{"formula": "hydroxylated monoclinic HfO2(-111), with 2.3 terminal OH and 2.3 bridging OH per nm²", "case": "surface Hf atom (bonded to 6 O, and to O of the adsorbate; 1.9 Å below the adsorbate-free surface's top heavy atom; one of 2 alike) beside intact adsorbed tricarbonyl(2,3-dimethylbutadiene)ruthenium, coverage 0.76 per nm²", "xc": "PBEsol ΔSCF on r²SCAN+rVV10 geometries", "remark": "its lab check passed, but had no case like this; its calibration, in a metal, may not carry over; less sure for a transition metal in a compound", "BE(Hf 4f7/2) relative to E_vac of the surface prior to adsorption (single-line experimental calibration) [eV]": 21.12}